Computed values

Compound	System	Method	Remark	Result
cubic Y2O3	vacancy–fluorine defect pair (Va_O–F_O), in the energetically most favorable arrangement on its migration route	DFT-PBEsol	the pair may not be bound; a rival form or path lies close; not checked against measurements	relaxation volume (charge +3, Fermi level at the valence band top) 5.4 Å³; relaxation volume (charge +3, Fermi level at the conduction band bottom) 17.7 Å³
amorphous phase of In-Ga-Zn-O with 3:2:1 cation stoichiometry	O atom (bonded to 3 Ga; 3.60 Å from the defect) at interstitial H (charge -1; as a hydroxyl; nearest metals Ga at 2.6 Å, Ga at 2.6 Å, In at 2.6 Å, Ga at 2.6 Å and In at 2.7 Å)	LAK on r2SCAN geometries	such values missed their lab check; a learned potential made the glass; it may ionize in a larger cell; metals trap two of the electrons, and in HSE06 such forms are almost never as stable as charge +1	quadrupole coupling C_Q of ¹⁷O 5.73 MHz
hexagonal La2O3	yttrium–hafnium defect pair (Y_La–Hf_La), ground-state configuration in each charge state	DFT-HSE06	not checked against measurements	relaxation volume (charge 0) -3.6 Å³
BN	lattice N atom given an initial recoil energy, h-BN structure, bonded to 3 B, 192-atom cell, 0 K, r2SCAN+rVV10 lattice parameters, PKA direction [1 -0.55 -0.45 -0.43] in four-index notation, 45° off-bond, 0.6 Å impact parameter on the N atom 5.0 Å ahead	r2SCAN molecular dynamics	not checked against measurements; from the kinematics of one head-on collision with a free atom	minimum Xe ion energy to give the threshold recoil (for any lasting damage) 68.0 eV; minimum electron energy to give the threshold recoil (for any lasting damage) 134 keV